[HSE] CaFeIrGe2 in I-4m2, tetragonal, biaxial ε∥ = -0.75%, (100) plane: magnetization M = 0.64 μ_B/atom
[r²SCAN] Mn2CrGeS6 in R3, +4.5% uniaxial strain along [0001], other dimensions held: magnetization M = 1.01 μ_B/atom
[r²SCAN] CoNi5 in Cmmm, orthorhombic, fixed CoPd5 cell: magnetization M = 1.02 μ_B/atom
[mTASK] BaLaFe4O7 in I-4: magnetization M = 1.31 μ_B/atom
[DFT-LDA] CrPt5P in P4/mmm, tetragonal, alternating spin-up and spin-down (100) planes: magnetization M = 0.00 μ_B/atom
[GGA-PBEsol] Mg2V3O8 in C2/m, monoclinic, biaxial ε∥ = -3%, (001) plane: magnetization M = 0.08 μ_B/atom
[r²SCAN] Ba2MnPtN in P4/mmm, tetragonal, pressurized to 4 GPa: magnetization M = 0.00 μ_B/atom
[HSE] MnV2B4 in Immm, orthorhombic: magnetization M = 0.40 μ_B/atom